First-principles data

| formula | symmetry | system | functional | remark | result |
|---|---|---|---|---|---|
| monoclinic hafnia | - | N atom occupying an O lattice site (N$_\text{O}$), O site surrounded by 3 Hf atoms averaging 2.08 Å away, m$_{tot}$(q = +5) = 0 μB, m$_{tot}$(q = +4) = 1 μB | DD-r²SCAN | it has rearranged away from the named sites; an unsure charge correction; such values missed their lab check | free-to-bound emission linewidth at 0 K (electron capture in charge state +5) 0.60 eV |
| silicon | - | Re interstitial defect (Re$_\text{i}$), total spin moment of 1 μB in the 0 charge state and 2 μB in the -1 charge state | HISS | the spin is unsure; such values missed their lab check | emission bandwidth at 0 K for hole capture by a center of charge -1 0.07 eV |
| zinc-blende SiGe | No. 216 | S atom occupying a Si lattice site (S$_\text{Si}$), atomically ordered alloy, net magnetization 1 μB/cell (q = +1), 0 μB/cell (q = 0) | HISS | such values missed their lab check | free-to-bound emission linewidth at 0 K (electron capture in charge state +1) 0.06 eV; emission bandwidth at 0 K for hole capture by a center of charge 0 0.07 eV |
| 4H-silicon carbide | - | Ca atom occupying a Si lattice site (Ca$_\text{Si}$), k configuration on the Si sublattice, M(q = +1) = 1 μ_B, M(q = 0) = 2 μ_B | HSE06 | the spin is unsure; may be a broken-symmetry spin state; such values missed their lab check | free-to-bound emission linewidth at 0 K (electron capture in charge state +1) 0.27 eV |
| IGZO | No. 10 | complex formed by a Zn vacancy and a H interstitial defect (V$_\text{Zn}$–H$_\text{i}$), ordered-cation model, N↑ − N↓ equivalent to 1 μB at q = +2 and 0 μB at q = +1 | HSE06 | such values missed their lab check | free-to-bound emission linewidth at 0 K (electron capture in charge state +2) 0.51 eV |
| aluminum nitride | - | Ni atom occupying an Al lattice site (Ni$_\text{Al}$), total spin moment of 2 μB in the -1 charge state and 1 μB in the -2 charge state | r2SCAN | such values missed their lab check | emission bandwidth at 0 K for hole capture by a center of charge -2 0.51 eV |
| gallium nitride | - | complex formed by a Cd atom occupying a Ga lattice site and a N vacancy (Cd$_\text{Ga}$–V$_\text{N}$), total spin moment of 1 μB in the +1 charge state and 0 μB in the 0 charge state | DD-r²SCAN | one charge is never the lowest (negative U); such values missed their lab check | free-to-bound emission linewidth at 0 K (electron capture in charge state +1) 0.40 eV |
| β-silicon nitride | - | complex formed by a Mg atom occupying a Si lattice site and a N vacancy (Mg$_\text{Si}$–V$_\text{N}$), N site surrounded by 3 Si atoms averaging 1.74 Å away, m$_{tot}$(q = -2) = 1 μB, m$_{tot}$(q = -3) = 0 μB | DD-r²SCAN | the pair isn't bound at some charges; such values missed their lab check | emission bandwidth at 0 K for hole capture by a center of charge -3 0.58 eV |
| alpha-quartz silica | No. 154 | H interstitial defect (H$_\text{i}$), total spin moment of 1 μB in the 0 charge state and 0 μB in the -1 charge state | DD-r²SCAN | one charge is never the lowest (negative U); such values missed their lab check | free-to-bound emission linewidth at 0 K (electron capture in charge state 0) 0.57 eV; emission bandwidth at 0 K for hole capture by a center of charge -1 0.78 eV |
| β-gallium(III) oxide | No. 12 | Ag atom occupying a Ga lattice site (Ag$_\text{Ga}$), Ga site surrounded by 6 O atoms averaging 2.00 Å away, m$_{tot}$(q = 0) = 2 μB, m$_{tot}$(q = -1) = 1 μB | HSE06 | such values missed their lab check | free-to-bound emission linewidth at 0 K (electron capture in charge state 0) 0.53 eV |
| diamond (carbon) | - | Ge-vacancy complex (Ge$_\text{C}$–V$_\text{C}$), total spin moment of 1 μB in the -1 charge state and 0 μB in the -2 charge state | r2SCAN | such values missed their lab check | free-to-bound emission linewidth at 0 K (electron capture in charge state -1) 0.15 eV; emission bandwidth at 0 K for hole capture by a center of charge -2 0.10 eV |
| hafnium silicate | No. 141 | O vacancy (V$_\text{O}$), total spin moment of 0 μB in the 0 charge state and 1 μB in the -1 charge state | DD-r²SCAN | one charge is never the lowest (negative U); such values missed their lab check | emission bandwidth at 0 K for hole capture by a center of charge -1 0.54 eV |
| zinc-blende GaAs | F-43m | P on Ga's site, net spin 0 μB at charge +2 and 1 μB at charge +1 | HSE06 | such values missed their lab check | free-to-bound emission linewidth at 0 K (electron capture in charge state +2) 0.14 eV; emission bandwidth at 0 K for hole capture by a center of charge +1 0.14 eV |
| boron nitride | No. 216 | O atom occupying a N lattice site (O$_\text{N}$), total spin moment of 1 μB in the 0 charge state and 0 μB in the -1 charge state | HSE06 | one charge is never the lowest (negative U); such values missed their lab check | emission bandwidth at 0 K for hole capture by a center of charge -1 0.83 eV |
| diamond-cubic Ge | Fd-3m | Sn on Ge's site next to interstitial H, net spin 1 μB at charge 0 and 0 μB at charge -1 | DD-r²SCAN | one charge is never the lowest (negative U); such values missed their lab check | free-to-bound emission linewidth at 0 K (electron capture in charge state 0) 0.09 eV; emission bandwidth at 0 K for hole capture by a center of charge -1 0.07 eV |
| alpha-aluminum oxide | - | Co interstitial defect (Co$_\text{i}$), total spin moment of 3 μB in the +2 charge state and 2 μB in the +1 charge state | HSE06 | such values missed their lab check | free-to-bound emission linewidth at 0 K (electron capture in charge state +2) 0.77 eV; emission bandwidth at 0 K for hole capture by a center of charge +1 0.78 eV |
| hexagonal lanthana | No. 164 | Zn atom occupying a La lattice site (Zn$_\text{La}$), total spin moment of 1 μB in the -2 charge state and 0 μB in the -3 charge state | DD-r²SCAN | one charge is never the lowest (negative U); the host also self-traps holes; such values missed their lab check | emission bandwidth at 0 K for hole capture by a center of charge -3 0.46 eV |